First-principles data

With DFT (r2SCAN), we obtain for monoclinic Sb(SO4)Cl in Cc a magnetic moment of 0.0 μB/atom.
With DFT (r2SCAN), we obtain for monoclinic Sc3Ti2N5 in C2/m a magnetic moment of 0.0 μB/atom.
With DFT (r2SCAN), we obtain for rhombohedral Na3(SeO3)F in R3m a magnetic moment of 0.0 μB/atom.
With DFT (r2SCAN), we obtain for tetragonal YbCu2Al2 in I4/mmm a magnetic moment of 0.0 μB/atom.
Calculations on hexagonal KSr2Cu2 in P-6m2 with DFT (r2SCAN) yield a magnetic moment of 0.0 μB/atom.
With DFT (r2SCAN), we obtain for lambda-Ta2O5 in Pbam a magnetic moment of 0.0 μB/atom.
With r2SCAN+rVV10, we obtain for MgGa2Br8 in P-3 a magnetic moment of 0.0 μB/atom.
Calculations on tetragonal ScMgAu3 in I4mm with DFT (r2SCAN) yield a magnetic moment of 0.0 μB/atom.
With r2SCAN+rVV10, we obtain for orthorhombic AgZnGaTe3 in C2221 a magnetic moment of 0.0 μB/atom.
With DFT (r2SCAN), we obtain for tetragonal LuCuAs2 in P4/nmm a magnetic moment of 0.0 μB/atom.
Calculations on B2 magnesium oxide with hybrid DFT (HSE06) yield a magnetic moment of 0.0 μB/atom.
With r2SCAN+rVV10, we obtain for RhTeCl in Pmmn a magnetic moment of 0.0 μB/atom.
Calculations on LiSr2MnH6 in R-3m with r2SCAN+rVV10 yield a magnetic moment of 0.0 μB/atom.
With DFT (r2SCAN), we obtain for tetragonal hafnium silicon selenide in P4/nmm a magnetic moment of 0.0 μB/atom.
With DFT (r2SCAN), we obtain for orthorhombic MgIn2 in Pnma a magnetic moment of 0.0 μB/atom.
With DFT (r2SCAN), we obtain for tetragonal Pd2AgCd in I4/mmm a magnetic moment of 0.0 μB/atom.
Calculations on rhombohedral Li3Ir2Sn3 in R3m with DFT (r2SCAN) yield a magnetic moment of 0.0 μB/atom.
Calculations on KSrSb in Pnma with DFT (r2SCAN) yield a magnetic moment of 0.0 μB/atom.
Calculations on tetragonal MoGeSi in I4mm with DFT (r2SCAN) yield a magnetic moment of 0.0 μB/atom.
With DFT (r2SCAN), we obtain for tetragonal La2Yb2Sb3 in I4/mmm (remark: the magnetic order is undecided) a magnetic moment of 0.0 μB/atom.
Calculations on hexagonal ScTaS2 in P-6m2 with DFT (r2SCAN) yield a magnetic moment of 0.0 μB/atom.
Calculations on monoclinic CsBe2Br3Cl2 in C2 with r2SCAN+rVV10 yield a magnetic moment of 0.0 μB/atom.
With r2SCAN+rVV10, we obtain for monoclinic Sn2SiS4 in P21 a magnetic moment of 0.0 μB/atom.
With DFT-PBEsol, we obtain for Li5Mg2In2Al in R-3m a magnetic moment of 0.0 μB/atom.
Calculations on tetragonal AuInO2 in I-42d with DFT-PBEsol yield a magnetic moment of 0.0 μB/atom.
With hybrid DFT (HSE06), we obtain for rhombohedral Li4SrP2 in R-3m a magnetic moment of 0.0 μB/atom.
Calculations on cubic RbClO4 in F-43m with DFT (r2SCAN) yield a magnetic moment of 0.0 μB/atom.
Calculations on Cs2TlIrBr6 in Fm-3m with DFT-PBEsol yield a magnetic moment of 0.0 μB/atom.
With DFT (r2SCAN), we obtain for monoclinic CsNaO in P21/c a magnetic moment of 0.0 μB/atom.
With r2SCAN+rVV10, we obtain for monoclinic palladium diselenide in P21/c a magnetic moment of 0.0 μB/atom.
With r2SCAN+rVV10, we obtain for infinite-layer CaCuO2 a magnetic moment of 0.0 μB/atom.
Calculations on tetragonal RbAuH4 in I4/mcm with DFT-PBEsol yield a magnetic moment of 0.0 μB/atom.